Relaxed structures from a DFT study of Mg substituting for Ni at the coincidence interface of NiAl(110) with O-terminated α-quartz SiO2(0001)

They can include metastable forms and reference structures, such as a clean host or a free molecule. Learned potentials proposed many of the starting structures, and made any amorphous part.

A slab (Al92MgNi91O96Si40, net moment 1.9 μB), relaxed in r2SCAN with the first 54 atoms held:
320
Lattice="8.5906 0 0 0 20.2483 0 0 0 36.5" pbc="T T F"
Si 1.721 12.199 15.049
O 2.204 10.683 15.067
Si 1.805 7.101 15.336
Si 5.924 9.851 15.316
Si 1.688 17.089 15.341
Si 6.051 14.707 15.378
Si 6.151 19.43 15.353
Si 1.35 2.234 15.541
Si 5.831 4.633 15.468
O 5.475 0.411 16.125
O 1.165 8.38 16.137
O 6.087 8.532 16.229
O 5.422 11.062 16.289
O 6.557 13.489 16.318
O 2.344 15.921 16.283
O 1.01 3.581 16.354
O 2.326 6.003 16.386
O 5.229 15.69 16.383
O 0.728 17.831 16.438
O 6.41 18.176 16.367
O 6.87 3.853 16.504
Al 2.36 9.73 16.47
O 1.416 0.973 16.603
O 4.889 5.296 16.65
O 1.46 12.817 16.575
Al 8.49 4.444 17.481
Al 3.287 5 17.531
Al 5.874 12.322 17.498
Al 5.809 16.915 17.548
Al 3.006 16.685 17.829
Al 0.069 16.781 17.811
Al 0.117 0.612 17.944
Al 2.833 0.674 17.907
Al 5.644 0.659 17.853
Al 0.334 8.46 17.875
Al 0.188 12.48 17.932
Al 2.891 12.56 17.924
Ni 1.487 14.754 17.912
Al 5.774 8.43 17.958
Ni 4.417 14.513 18.017
Ni 7.367 14.653 18.017
Al 5.869 4.613 18.116
Ni 4.17 10.477 18.078
Ni 1.561 18.764 18.133
Ni 7.201 18.951 18.122
Ni 7.101 2.482 18.219
Ni 1.925 3.15 18.195
Ni 1.363 6.28 18.234
Ni 4.206 18.799 18.171
Ni 4.3 2.659 18.31
Ni 7.466 6.517 18.319
Ni 7.521 10.481 18.267
Ni 2.962 8.428 18.371
Ni 1.549 10.507 18.466
O 3.619 18.616 6.503
O 4.509 12.824 6.591
O 8.096 16.003 6.606
O 0.293 10.144 6.723
O 0.007 0.393 6.843
O 4.614 2.853 6.846
O 8.557 5.291 6.85
O 4.348 7.271 6.87
O 5.248 11.879 7.67
O 0.923 4.362 7.766
O 5.015 16.924 7.787
O 0.912 19.724 7.815
O 5.273 1.829 7.908
O 0.966 9.302 7.924
Si 7.528 16.322 8.05
Si 3.851 18.121 8.016
O 5.217 6.631 8.068
Si 4.048 12.871 8.141
Si 8.336 10.336 8.233
O 6.294 17.476 8.168
Si 8.288 0.368 8.43
Si 4.067 2.819 8.366
Si 8.297 5.2 8.441
Si 3.971 7.628 8.402
O 2.628 12.287 8.579
O 6.916 9.772 8.677
O 6.962 14.955 8.743
O 2.583 17.401 8.7
O 2.621 2.279 8.758
O 7.057 4.422 9.072
O 2.669 7.04 9.105
O 4.365 9.041 9.066
O 0.115 11.644 9.105
O 4.423 14.099 9.107
O 8.555 17.043 9.089
O 4.405 19.229 9.069
O 7.018 19.917 9.06
O 0.129 1.599 9.385
O 4.447 3.98 9.425
O 0.093 6.423 9.421
Si 5.734 9.574 9.749
Si 1.529 12.128 9.747
Si 5.807 14.619 9.796
Si 1.384 17.335 9.764
Si 5.695 19.638 9.93
Si 1.565 2.074 9.953
Si 5.846 4.386 10.131
Si 1.427 6.998 10.13
O 5.404 10.954 10.513
O 1.347 13.518 10.524
O 1.288 18.726 10.61
O 5.352 0.793 10.681
O 1.101 8.476 10.689
O 5.469 15.914 10.689
O 1.327 3.461 10.762
O 5.669 5.838 10.815
O 6.234 8.461 10.813
O 2.006 10.986 10.789
O 6.306 13.434 10.781
O 1.712 16.15 10.817
O 2.147 0.959 10.964
O 5.998 18.516 11.059
O 6.157 3.275 11.269
O 1.823 5.998 11.356
Si 1.655 9.666 11.635
Si 5.829 12.112 11.556
Si 1.589 14.736 11.552
Si 6.063 7.13 11.69
Si 5.788 17.074 11.747
Si 1.778 19.813 11.689
Si 5.726 1.824 11.849
Si 1.516 4.523 11.953
O 3.014 9.157 12.33
O 2.978 14.536 12.371
O 7.461 6.893 12.469
O 7.065 11.632 12.46
O 4.531 12.421 12.477
O 0.286 14.745 12.535
O 3.071 19.314 12.512
O 7.151 16.766 12.576
O 4.383 2.005 12.744
O 0.517 10.004 12.728
O 4.488 17.104 12.732
O 0.582 20.115 12.731
O 6.93 1.279 12.765
O 0.125 4.592 12.815
O 4.872 7.339 12.762
O 2.749 4.112 12.925
Si 3.886 13.626 13.338
Si 3.948 8.473 13.431
Si 8.174 15.881 13.443
Si 8.122 11.024 13.493
Si 3.877 18.368 13.533
Si 8.122 0.66 13.641
Si 8.047 5.869 13.561
Si 3.683 3.057 13.719
O 0.822 16.733 14.042
O 4.851 9.607 14.132
O 5.102 14.36 14.114
O 5.176 19.107 14.118
O 0.358 12.251 14.18
O 0.23 1.899 14.435
O 0.664 6.548 14.374
O 4.873 3.827 14.5
O 2.901 13.115 14.5
O 6.825 5.526 14.576
O 3.068 7.731 14.569
O 7.354 10.218 14.659
O 7.587 19.859 14.744
O 2.796 2.309 14.84
O 7.402 15.331 14.755
O 2.925 17.975 14.787
Ni 7.176 16.691 19.724
Ni 4.482 12.615 19.767
Ni 7.213 12.615 19.827
Ni 4.453 16.68 19.781
Ni 7.221 0.533 19.925
Al 0.118 14.622 19.908
Al 2.967 14.638 19.878
Al 5.85 14.646 19.907
Ni 1.524 16.649 19.851
Ni 1.517 0.44 19.984
Ni 4.357 0.493 19.99
Al 0.158 2.542 19.959
Ni 7.338 4.528 20.025
Ni 4.301 4.556 20.02
Al 5.814 6.529 20.042
Al 2.99 6.612 20.007
Ni 7.274 8.549 19.994
Al 5.837 10.589 19.979
Ni 1.554 12.594 20.015
Al 0.064 18.698 19.986
Al 5.798 18.743 19.991
Al 5.794 2.546 20.129
Ni 1.557 4.578 20.139
Ni 4.521 8.58 20.124
Al 2.917 18.687 20.057
Al 2.914 2.482 20.176
Al 0.156 6.571 20.218
Ni 1.48 8.594 20.245
Al 0.078 10.597 20.236
Al 3.063 10.558 20.165
Ni 1.545 14.634 21.892
Ni 7.24 14.649 21.936
Ni 4.417 14.665 21.911
Al 0.073 16.654 21.91
Al 2.964 16.655 21.918
Al 5.831 16.677 21.918
Al 0.078 0.475 21.997
Al 2.941 0.462 22.045
Al 5.82 0.476 22.015
Ni 7.282 2.497 22.026
Al 0.084 12.643 22.009
Al 3.022 12.638 21.99
Al 5.819 12.64 21.952
Ni 1.485 18.678 22.017
Ni 4.394 18.681 21.995
Ni 7.248 18.697 22.003
Ni 1.483 2.501 22.083
Ni 4.387 2.5 22.09
Al 0.103 4.53 22.116
Al 2.965 4.534 22.123
Al 5.83 4.522 22.073
Ni 4.41 6.543 22.053
Ni 7.234 6.527 22.101
Ni 1.589 6.559 22.137
Al 3.001 8.571 22.128
Al 5.868 8.563 22.103
Ni 1.578 10.611 22.127
Ni 4.458 10.598 22.103
Ni 7.204 10.626 22.101
Al 0.079 8.574 22.154
Ni 1.503 0.497 24.045
Ni 4.394 0.479 24.04
Ni 7.252 0.478 24.034
Ni 1.576 12.619 24.015
Ni 7.225 12.635 24.021
Al 0.095 14.646 23.964
Al 2.974 14.653 23.963
Al 5.816 14.664 23.975
Ni 1.525 16.655 23.959
Ni 4.383 16.692 23.977
Ni 7.244 16.671 24
Al 0.101 18.693 24.019
Al 2.927 18.697 24.008
Al 5.815 18.7 24.015
Al 0.084 2.518 24.098
Al 2.95 2.506 24.091
Al 5.839 2.492 24.093
Ni 1.53 4.548 24.149
Ni 4.416 4.503 24.135
Al 2.999 6.546 24.145
Al 5.822 6.543 24.137
Al 0.105 6.551 24.131
Ni 4.419 8.569 24.124
Al 0.107 10.605 24.085
Al 2.99 10.603 24.101
Al 5.842 10.602 24.118
Ni 4.413 12.627 24.085
Ni 7.252 4.533 24.163
Ni 1.543 8.578 24.16
Ni 7.271 8.577 24.154
Al 2.934 0.485 26.046
Al 0.115 12.636 25.961
Ni 1.538 14.637 25.964
Ni 4.386 14.682 25.985
Ni 7.23 14.655 26.006
Al 0.125 16.653 25.995
Al 2.932 16.672 26.034
Al 5.78 16.703 26.038
Ni 4.299 18.709 25.975
Ni 7.313 18.686 25.978
Al 5.824 0.425 26.08
Al 0.104 0.489 26.053
Ni 1.529 2.514 26.098
Ni 4.394 2.484 26.109
Ni 7.254 2.505 26.11
Al 2.977 4.518 26.147
Ni 1.579 6.557 26.132
Ni 7.24 6.554 26.136
Al 2.995 8.582 26.136
Al 5.823 8.587 26.135
Ni 1.538 10.6 26.099
Ni 4.402 10.598 26.08
Ni 7.3 10.584 26.092
Al 3.019 12.636 26.134
Al 5.821 12.628 26.133
Ni 1.518 18.698 26.092
Al 5.818 4.525 26.18
Al 0.106 4.553 26.184
Ni 4.404 6.555 26.199
Al 0.117 8.537 26.188
Ni 7.424 12.548 27.906
Ni 1.475 12.626 27.917
Ni 7.287 16.625 27.922
Ni 5.79 18.639 27.857
Ni 1.55 0.457 27.99
Ni 4.347 0.498 28.005
Ni 7.28 0.531 28.002
Ni 4.36 16.584 28.022
Ni 1.57 4.484 28.067
Ni 0.119 6.476 28.1
Ni 1.594 8.616 28.095
Ni 4.404 8.671 28.069
Ni 7.236 8.657 28.085
Al 0.106 14.599 28.075
Al 2.861 14.68 28.077
Ni 1.442 16.744 28.075
Al 8.584 18.774 28.106
Al 0.116 2.482 28.219
Al 2.962 2.491 28.231
Al 5.814 2.467 28.168
Ni 7.248 4.497 28.151
Ni 4.368 4.574 28.166
Al 5.907 6.652 28.226
Al 0.151 10.613 28.229
Al 2.97 10.668 28.157
Al 5.854 10.685 28.158
Al 3.055 18.674 28.158
Al 2.897 6.578 28.275
Mg 5.781 14.463 28.391
Al 5.846 20.007 29.708
Al 0.097 7.997 29.786
Al 5.897 17.291 29.797
Al 8.527 16.705 29.949
Al 5.828 4.554 30.001

A slab (Al92MgNi91O96Si40, net moment 2.4 μB), relaxed in r2SCAN with the first 54 atoms held:
320
Lattice="8.5906 0 0 0 20.2483 0 0 0 36.5" pbc="T T F"
Si 1.721 12.199 15.049
O 2.204 10.683 15.067
Si 1.805 7.101 15.336
Si 5.924 9.851 15.316
Si 1.688 17.089 15.341
Si 6.051 14.707 15.378
Si 6.151 19.43 15.353
Si 1.35 2.234 15.541
Si 5.831 4.633 15.468
O 5.475 0.411 16.125
O 1.165 8.38 16.137
O 6.087 8.532 16.229
O 5.422 11.062 16.289
O 6.557 13.489 16.318
O 2.344 15.921 16.283
O 1.01 3.581 16.354
O 2.326 6.003 16.386
O 5.229 15.69 16.383
O 0.728 17.831 16.438
O 6.41 18.176 16.367
O 6.87 3.853 16.504
Al 2.36 9.73 16.47
O 1.416 0.973 16.603
O 4.889 5.296 16.65
O 1.46 12.817 16.575
Al 8.49 4.444 17.481
Al 3.287 5 17.531
Al 5.874 12.322 17.498
Al 5.809 16.915 17.548
Al 3.006 16.685 17.829
Al 0.069 16.781 17.811
Al 0.117 0.612 17.944
Al 2.833 0.674 17.907
Al 5.644 0.659 17.853
Al 0.334 8.46 17.875
Al 0.188 12.48 17.932
Al 2.891 12.56 17.924
Ni 1.487 14.754 17.912
Al 5.774 8.43 17.958
Ni 4.417 14.513 18.017
Ni 7.367 14.653 18.017
Al 5.869 4.613 18.116
Ni 4.17 10.477 18.078
Ni 1.561 18.764 18.133
Ni 7.201 18.951 18.122
Ni 7.101 2.482 18.219
Ni 1.925 3.15 18.195
Ni 1.363 6.28 18.234
Ni 4.206 18.799 18.171
Ni 4.3 2.659 18.31
Ni 7.466 6.517 18.319
Ni 7.521 10.481 18.267
Ni 2.962 8.428 18.371
Ni 1.549 10.507 18.466
O 3.619 18.617 6.502
O 4.513 12.819 6.594
O 8.094 16.005 6.605
O 0.291 10.149 6.721
O 0.009 0.393 6.843
O 4.613 2.854 6.846
O 8.557 5.292 6.85
O 4.348 7.269 6.87
O 5.251 11.877 7.677
O 0.922 4.362 7.765
O 5.014 16.924 7.787
O 0.911 19.724 7.816
O 5.273 1.83 7.907
O 0.965 9.304 7.919
Si 7.527 16.323 8.05
Si 3.849 18.122 8.015
O 5.217 6.63 8.069
Si 4.049 12.87 8.143
Si 8.335 10.337 8.232
O 6.293 17.476 8.169
Si 8.287 0.368 8.429
Si 4.067 2.82 8.366
Si 8.296 5.2 8.44
Si 3.971 7.627 8.402
O 2.628 12.287 8.579
O 6.916 9.771 8.677
O 6.962 14.954 8.742
O 2.581 17.401 8.699
O 2.621 2.279 8.757
O 7.056 4.423 9.072
O 2.668 7.04 9.104
O 4.365 9.04 9.066
O 0.115 11.643 9.105
O 4.423 14.1 9.107
O 8.554 17.044 9.09
O 4.404 19.228 9.069
O 7.016 19.919 9.058
O 0.129 1.6 9.385
O 4.447 3.979 9.425
O 0.092 6.423 9.422
Si 5.734 9.573 9.749
Si 1.528 12.128 9.747
Si 5.807 14.618 9.796
Si 1.383 17.335 9.763
Si 5.695 19.638 9.929
Si 1.565 2.074 9.953
Si 5.846 4.386 10.131
Si 1.427 6.998 10.13
O 5.403 10.953 10.513
O 1.347 13.518 10.525
O 1.288 18.725 10.611
O 5.352 0.792 10.682
O 1.101 8.476 10.689
O 5.47 15.913 10.691
O 1.327 3.46 10.762
O 5.669 5.838 10.816
O 6.234 8.461 10.813
O 2.006 10.986 10.79
O 6.307 13.432 10.78
O 1.713 16.149 10.815
O 2.147 0.959 10.963
O 5.999 18.515 11.057
O 6.157 3.274 11.268
O 1.823 5.998 11.356
Si 1.655 9.666 11.636
Si 5.829 12.111 11.555
Si 1.589 14.736 11.551
Si 6.063 7.13 11.69
Si 5.788 17.074 11.747
Si 1.778 19.813 11.689
Si 5.725 1.824 11.849
Si 1.516 4.524 11.953
O 3.014 9.156 12.33
O 2.978 14.537 12.372
O 7.461 6.893 12.469
O 7.064 11.631 12.46
O 4.531 12.422 12.476
O 0.285 14.746 12.535
O 3.07 19.315 12.513
O 7.15 16.768 12.577
O 4.381 2.006 12.743
O 0.517 10.003 12.729
O 4.487 17.105 12.73
O 0.581 20.116 12.73
O 6.929 1.279 12.767
O 0.125 4.592 12.814
O 4.872 7.339 12.763
O 2.749 4.112 12.926
Si 3.886 13.626 13.338
Si 3.948 8.472 13.431
Si 8.174 15.881 13.443
Si 8.122 11.023 13.493
Si 3.876 18.369 13.533
Si 8.121 0.66 13.641
Si 8.047 5.869 13.561
Si 3.683 3.058 13.719
O 0.822 16.733 14.042
O 4.851 9.607 14.132
O 5.102 14.361 14.113
O 5.176 19.107 14.118
O 0.359 12.251 14.18
O 0.23 1.899 14.435
O 0.664 6.548 14.374
O 4.873 3.826 14.5
O 2.901 13.115 14.5
O 6.825 5.526 14.576
O 3.068 7.731 14.569
O 7.354 10.219 14.66
O 7.588 19.859 14.744
O 2.796 2.309 14.84
O 7.402 15.331 14.755
O 2.925 17.975 14.787
Ni 7.177 16.69 19.718
Ni 4.481 12.615 19.765
Ni 7.212 12.612 19.824
Ni 1.524 16.648 19.847
Ni 4.454 16.68 19.777
Ni 7.221 0.535 19.926
Al 0.119 14.62 19.901
Al 2.965 14.636 19.869
Al 5.852 14.645 19.897
Ni 1.517 0.439 19.987
Ni 4.36 0.493 19.992
Al 0.158 2.54 19.96
Ni 7.342 4.529 20.022
Ni 4.299 4.558 20.015
Al 5.816 6.529 20.047
Al 2.987 6.614 20.014
Ni 7.272 8.549 20.006
Al 5.834 10.586 19.982
Ni 1.553 12.592 20.016
Al 0.062 18.7 19.986
Al 5.802 18.744 19.991
Al 5.795 2.546 20.129
Ni 1.553 4.579 20.136
Ni 4.518 8.576 20.134
Al 2.918 18.69 20.057
Al 2.914 2.481 20.176
Al 0.156 6.574 20.221
Al 0.077 10.593 20.238
Al 3.062 10.553 20.169
Ni 1.481 8.595 20.255
Al 5.817 12.633 21.947
Ni 1.546 14.633 21.884
Ni 7.238 14.642 21.919
Ni 4.418 14.66 21.885
Al 0.066 16.655 21.895
Al 2.978 16.656 21.9
Al 5.835 16.674 21.907
Al 0.077 0.474 22.003
Al 2.946 0.461 22.047
Al 5.823 0.477 22.019
Ni 7.282 2.5 22.028
Al 0.077 12.639 22.005
Al 3.023 12.633 21.985
Ni 1.486 18.679 22.013
Ni 4.405 18.68 21.995
Ni 7.245 18.695 22.011
Ni 1.484 2.498 22.085
Ni 4.389 2.503 22.089
Al 0.104 4.529 22.112
Al 2.961 4.536 22.117
Al 5.832 4.526 22.064
Ni 4.408 6.54 22.056
Ni 7.242 6.53 22.115
Al 2.997 8.568 22.147
Al 5.863 8.56 22.119
Ni 1.573 10.613 22.133
Ni 4.454 10.59 22.117
Ni 7.201 10.623 22.107
Ni 1.575 6.563 22.154
Al 0.078 8.575 22.171
Al 0.102 14.643 23.94
Al 2.974 14.65 23.934
Ni 1.535 16.663 23.901
Ni 1.512 0.494 24.049
Ni 1.566 12.619 24.003
Ni 7.215 12.634 24.023
Al 5.816 14.659 23.951
Ni 4.405 16.688 23.969
Ni 7.234 16.67 23.994
Al 0.093 18.698 24.017
Al 2.948 18.7 24.003
Al 5.821 18.695 24.029
Ni 4.404 0.477 24.052
Ni 7.247 0.478 24.051
Al 0.086 2.51 24.1
Al 2.956 2.502 24.086
Al 5.837 2.493 24.091
Ni 1.524 4.535 24.14
Ni 4.418 4.515 24.11
Ni 7.258 4.528 24.142
Al 5.832 6.545 24.146
Al 0.096 10.609 24.098
Al 2.988 10.594 24.108
Al 5.832 10.602 24.129
Ni 4.418 12.618 24.08
Al 0.102 6.549 24.171
Al 2.98 6.549 24.154
Ni 1.53 8.577 24.193
Ni 4.418 8.56 24.152
Ni 7.266 8.575 24.175
Ni 4.355 14.689 25.941
Ni 7.282 14.674 25.94
Al 0.176 16.659 25.921
Al 0.104 0.48 26.05
Al 2.952 0.472 26.048
Al 0.095 12.635 25.974
Ni 1.549 14.625 25.956
Al 2.911 16.675 25.955
Ni 4.329 18.689 26.006
Ni 7.299 18.658 26.02
Al 5.831 0.402 26.098
Ni 1.547 2.496 26.099
Ni 4.396 2.472 26.109
Ni 7.245 2.484 26.111
Al 2.987 4.52 26.11
Al 5.812 4.522 26.147
Ni 1.544 10.604 26.099
Ni 4.404 10.601 26.107
Ni 7.248 10.62 26.099
Al 3.001 12.627 26.091
Al 5.787 16.666 26.082
Ni 1.53 18.714 26.05
Al 0.109 4.517 26.189
Ni 7.258 6.543 26.196
Ni 1.543 6.552 26.198
Ni 4.398 6.562 26.161
Al 0.1 8.576 26.224
Al 2.977 8.58 26.168
Al 5.833 8.582 26.172
Al 5.774 12.71 26.179
Ni 7.457 16.66 27.849
Ni 1.498 12.67 27.901
Ni 7.328 12.657 27.915
Ni 5.862 14.764 27.947
Ni 4.186 16.6 27.939
Ni 4.357 0.433 28.017
Ni 1.545 0.453 27.979
Ni 7.306 0.49 28.014
Ni 1.671 4.433 28.036
Al 0.083 14.608 28.045
Ni 1.491 16.683 28.027
Ni 5.796 18.532 27.955
Ni 7.167 4.418 28.11
Ni 4.373 4.512 28.141
Ni 4.383 8.706 28.097
Al 0.109 10.726 28.137
Al 2.998 14.583 28.068
Al 0.065 18.761 28.098
Al 2.982 2.434 28.241
Al 5.803 2.411 28.164
Al 0.124 2.491 28.217
Al 5.791 6.647 28.214
Ni 1.576 8.633 28.181
Ni 7.248 8.655 28.185
Al 2.946 10.706 28.177
Al 5.853 10.679 28.163
Al 3.009 18.676 28.162
Al 2.999 6.575 28.275
Mg 0.1 6.403 28.524
Al 5.864 16.729 29.569
Al 5.869 19.973 29.698
Al 8.586 16.679 29.948
Al 5.816 4.54 29.994
Al 0.129 8.786 30.018

A slab (Al92MgNi91O96Si40, net moment 2 μB), relaxed in r2SCAN with the first 54 atoms held:
320
Lattice="8.5906 0 0 0 20.2483 0 0 0 36.5" pbc="T T F"
Si 1.721 12.199 15.049
O 2.204 10.683 15.067
Si 1.805 7.101 15.336
Si 5.924 9.851 15.316
Si 1.688 17.089 15.341
Si 6.051 14.707 15.378
Si 6.151 19.43 15.353
Si 1.35 2.234 15.541
Si 5.831 4.633 15.468
O 5.475 0.411 16.125
O 1.165 8.38 16.137
O 6.087 8.532 16.229
O 5.422 11.062 16.289
O 6.557 13.489 16.318
O 2.344 15.921 16.283
O 1.01 3.581 16.354
O 2.326 6.003 16.386
O 5.229 15.69 16.383
O 0.728 17.831 16.438
O 6.41 18.176 16.367
O 6.87 3.853 16.504
Al 2.36 9.73 16.47
O 1.416 0.973 16.603
O 4.889 5.296 16.65
O 1.46 12.817 16.575
Al 8.49 4.444 17.481
Al 3.287 5 17.531
Al 5.874 12.322 17.498
Al 5.809 16.915 17.548
Al 3.006 16.685 17.829
Al 0.069 16.781 17.811
Al 0.117 0.612 17.944
Al 2.833 0.674 17.907
Al 5.644 0.659 17.853
Al 0.334 8.46 17.875
Al 0.188 12.48 17.932
Al 2.891 12.56 17.924
Ni 1.487 14.754 17.912
Al 5.774 8.43 17.958
Ni 4.417 14.513 18.017
Ni 7.367 14.653 18.017
Al 5.869 4.613 18.116
Ni 4.17 10.477 18.078
Ni 1.561 18.764 18.133
Ni 7.201 18.951 18.122
Ni 7.101 2.482 18.219
Ni 1.925 3.15 18.195
Ni 1.363 6.28 18.234
Ni 4.206 18.799 18.171
Ni 4.3 2.659 18.31
Ni 7.466 6.517 18.319
Ni 7.521 10.481 18.267
Ni 2.962 8.428 18.371
Ni 1.549 10.507 18.466
O 3.62 18.618 6.503
O 4.514 12.817 6.594
O 8.092 16.007 6.605
O 0.292 10.147 6.722
O 0.007 0.394 6.842
O 4.612 2.854 6.845
O 8.556 5.293 6.85
O 4.35 7.268 6.871
O 5.251 11.876 7.677
O 0.921 4.362 7.765
O 5.013 16.924 7.788
O 0.91 19.724 7.814
O 5.272 1.83 7.906
O 0.966 9.303 7.92
Si 7.526 16.324 8.05
Si 3.849 18.122 8.016
O 5.218 6.63 8.072
Si 4.05 12.869 8.143
Si 8.336 10.336 8.233
O 6.292 17.476 8.172
Si 8.287 0.368 8.429
Si 4.066 2.819 8.366
Si 8.296 5.201 8.44
Si 3.971 7.627 8.402
O 2.629 12.287 8.579
O 6.917 9.771 8.678
O 6.962 14.955 8.742
O 2.579 17.402 8.698
O 2.62 2.279 8.757
O 7.056 4.423 9.072
O 2.668 7.04 9.104
O 4.365 9.041 9.065
O 0.115 11.643 9.105
O 4.423 14.099 9.107
O 8.553 17.045 9.09
O 4.403 19.228 9.071
O 7.016 19.919 9.058
O 0.128 1.599 9.385
O 4.447 3.979 9.425
O 0.092 6.423 9.422
Si 5.734 9.573 9.749
Si 1.529 12.128 9.748
Si 5.808 14.618 9.795
Si 1.382 17.336 9.763
Si 5.695 19.638 9.929
Si 1.564 2.074 9.953
Si 5.845 4.386 10.131
Si 1.427 6.998 10.13
O 5.403 10.952 10.513
O 1.348 13.518 10.524
O 1.288 18.726 10.61
O 5.352 0.791 10.682
O 1.102 8.477 10.689
O 5.47 15.912 10.691
O 1.327 3.461 10.762
O 5.668 5.837 10.817
O 6.233 8.46 10.813
O 2.006 10.987 10.791
O 6.308 13.431 10.779
O 1.712 16.15 10.815
O 2.147 0.959 10.964
O 6 18.515 11.058
O 6.157 3.274 11.268
O 1.823 5.999 11.356
Si 1.654 9.666 11.636
Si 5.829 12.111 11.555
Si 1.589 14.737 11.551
Si 6.062 7.129 11.69
Si 5.788 17.074 11.747
Si 1.778 19.814 11.689
Si 5.725 1.823 11.849
Si 1.515 4.524 11.953
O 3.014 9.156 12.33
O 2.977 14.537 12.372
O 7.461 6.893 12.469
O 7.064 11.631 12.46
O 4.531 12.423 12.475
O 0.285 14.746 12.534
O 3.07 19.315 12.512
O 7.15 16.767 12.577
O 4.382 2.006 12.743
O 0.517 10.003 12.729
O 4.487 17.105 12.73
O 0.581 20.116 12.73
O 6.929 1.279 12.767
O 0.125 4.592 12.814
O 4.872 7.339 12.764
O 2.749 4.112 12.925
Si 3.886 13.626 13.338
Si 3.948 8.473 13.431
Si 8.174 15.881 13.443
Si 8.122 11.023 13.493
Si 3.876 18.369 13.533
Si 8.121 0.66 13.641
Si 8.047 5.869 13.561
Si 3.683 3.058 13.719
O 0.822 16.733 14.042
O 4.851 9.608 14.132
O 5.101 14.361 14.114
O 5.176 19.108 14.118
O 0.358 12.251 14.18
O 0.23 1.9 14.435
O 0.664 6.548 14.374
O 4.873 3.827 14.499
O 2.901 13.115 14.499
O 6.825 5.526 14.576
O 3.068 7.731 14.57
O 7.354 10.218 14.66
O 7.588 19.859 14.745
O 2.796 2.309 14.84
O 7.402 15.331 14.755
O 2.925 17.975 14.787
Ni 7.176 16.689 19.715
Ni 4.478 12.613 19.779
Ni 7.214 12.612 19.837
Ni 1.525 16.648 19.843
Ni 4.455 16.677 19.774
Ni 7.222 0.53 19.925
Al 0.12 14.616 19.903
Al 2.964 14.632 19.871
Al 5.852 14.64 19.901
Ni 1.516 0.434 19.986
Ni 4.36 0.491 19.991
Al 0.157 2.539 19.963
Ni 7.339 4.529 20.024
Ni 4.299 4.554 20.016
Al 5.811 6.528 20.039
Al 2.99 6.611 20.005
Ni 7.273 8.547 19.993
Al 5.837 10.588 19.987
Ni 1.553 12.588 20.029
Al 0.062 18.697 19.983
Al 5.801 18.741 19.988
Al 5.796 2.544 20.13
Ni 1.557 4.578 20.138
Ni 4.517 8.58 20.123
Al 2.92 18.687 20.054
Al 2.913 2.478 20.177
Al 0.155 6.569 20.217
Ni 1.478 8.592 20.245
Al 0.078 10.595 20.243
Al 3.058 10.558 20.173
Ni 1.546 14.629 21.887
Ni 4.416 14.648 21.89
Ni 7.243 14.635 21.922
Al 0.068 16.649 21.888
Al 2.981 16.649 21.892
Al 5.834 16.667 21.901
Al 0.078 0.471 22
Al 2.946 0.458 22.045
Al 5.825 0.472 22.017
Ni 7.282 2.495 22.031
Ni 4.406 6.536 22.049
Al 0.08 12.632 22.033
Al 3.014 12.627 22.016
Al 5.822 12.63 21.974
Ni 1.49 18.676 22.004
Ni 4.404 18.678 21.991
Ni 7.246 18.688 22.007
Ni 1.484 2.493 22.087
Ni 4.39 2.496 22.093
Al 0.103 4.525 22.114
Al 2.964 4.527 22.122
Al 5.83 4.519 22.071
Ni 7.229 6.53 22.098
Ni 1.591 6.554 22.13
Al 3 8.569 22.131
Al 5.86 8.562 22.099
Ni 4.452 10.598 22.118
Ni 7.204 10.622 22.12
Al 0.075 8.571 22.154
Ni 1.569 10.605 22.152
Al 0.109 14.632 23.947
Al 2.973 14.634 23.945
Ni 1.543 16.658 23.882
Ni 1.512 0.486 24.047
Ni 4.406 0.47 24.043
Ni 7.251 0.465 24.047
Al 5.815 14.65 23.955
Ni 4.402 16.68 23.958
Ni 7.238 16.667 23.975
Al 0.099 18.692 24.01
Al 2.949 18.694 23.997
Al 5.822 18.688 24.022
Al 0.086 2.508 24.1
Al 2.953 2.497 24.092
Al 5.841 2.486 24.096
Ni 1.528 4.537 24.15
Ni 4.414 4.5 24.135
Al 0.103 6.543 24.118
Al 2.994 6.54 24.139
Al 5.816 6.532 24.135
Ni 1.538 8.574 24.149
Ni 4.422 8.566 24.128
Ni 7.251 8.561 24.14
Al 0.089 10.599 24.114
Al 2.991 10.598 24.126
Al 5.831 10.602 24.132
Ni 1.551 12.598 24.068
Ni 4.426 12.614 24.124
Ni 7.219 12.622 24.087
Ni 7.253 4.528 24.159
Ni 7.279 14.69 25.915
Al 0.191 16.658 25.896
Al 2.92 16.656 25.945
Al 2.955 0.474 26.043
Ni 1.554 14.584 25.965
Ni 4.359 14.659 25.953
Ni 1.541 18.713 26.044
Ni 4.334 18.688 25.996
Ni 7.302 18.665 26.011
Al 5.831 0.402 26.092
Al 0.107 0.475 26.052
Ni 1.533 2.493 26.104
Ni 4.403 2.469 26.11
Ni 7.254 2.482 26.115
Al 2.973 4.501 26.146
Ni 1.562 6.547 26.116
Ni 7.247 6.538 26.121
Al 2.983 8.583 26.119
Al 5.814 8.558 26.149
Ni 1.516 10.604 26.117
Ni 4.43 10.613 26.117
Ni 7.237 10.588 26.104
Al 0.043 12.618 26.085
Al 5.782 16.667 26.063
Al 0.104 4.533 26.181
Al 5.82 4.511 26.178
Ni 4.389 6.534 26.194
Al 0.103 8.538 26.159
Al 3 12.601 26.157
Al 5.822 12.703 26.309
Ni 7.464 16.713 27.811
Ni 5.876 14.802 27.941
Ni 4.189 16.6 27.934
Ni 1.565 0.458 27.979
Ni 4.361 0.469 28.014
Ni 7.287 0.483 28.011
Ni 1.444 12.631 27.993
Al 0.129 14.677 27.952
Ni 1.514 16.718 28.006
Ni 5.786 18.53 27.957
Ni 1.562 4.45 28.065
Ni 0.116 6.435 28.097
Ni 1.573 8.582 28.069
Ni 4.332 8.579 28.064
Ni 7.284 8.598 28.081
Al 3.006 14.574 28.085
Al 0.081 18.776 28.101
Al 5.82 2.443 28.161
Al 0.118 2.454 28.219
Al 2.971 2.472 28.232
Ni 4.369 4.548 28.164
Ni 7.251 4.457 28.153
Al 5.906 6.615 28.209
Al 5.802 10.5 28.194
Al 0.121 10.593 28.178
Al 2.945 10.636 28.18
Al 3.037 18.692 28.159
Al 2.863 6.533 28.271
Mg 7.117 12.813 29.083
Al 5.891 16.69 29.562
Al 5.847 19.971 29.696
Al 0.139 7.934 29.803
Al 0.001 16.626 29.921
Al 5.829 4.527 30
